Calculated properties

LuH2Br, neutral H vacancy (10-fold site) in a sheet, 32-atom cell by DFT-r2SCAN (remark: doubtful) → work function 3.98 eV
AgMo7 (space group #12), neutral molybdenum-on-silver antisite, 32-atom host supercell by BEEF-vdW → density of states within about 0.4 eV of the Fermi level 0.716 states/eV per atom
InAl4AgSe8 (space group #111) by DFT-r2SCAN → hole mass (harmonic mean over directions) 0.885 m_e, shear modulus (Hill average) 18.23 GPa, Young's modulus (Hill average) 47.17 GPa, elastic constant C11 63.44 GPa, elastic constant C12 45.19 GPa, elastic constant C13 24.40 GPa
InBiO2 (space group P63/mmc) by DFT-r2SCAN → lattice constant a 3.352 Å, lattice constant c 13.81 Å, density 8.789 g/cm³, mean distance to the nearest neighbour 2.255 Å, shortest distance between two atoms 2.214 Å